Simulation summary

cubic IrRhZnGa [F4̄3m] | DFT (r2SCAN) | electrical resistivity at 300 K: 3.1 μΩ-cm
rhombohedral BaCu₂Al [R3̄m] | DFT (PBEsol) | electrical resistivity at 300 K: 18.1 μΩ-cm
Si2CGe [P63mc], -2.25% biaxial strain in the (0001) plane, other dimensions held | DFT (r2SCAN) | electrical resistivity at 300 K: 40.5 μΩ-cm
Y2PdGe [Amm2] | DFT (PBEsol) | electrical resistivity at 300 K: 47.3 μΩ-cm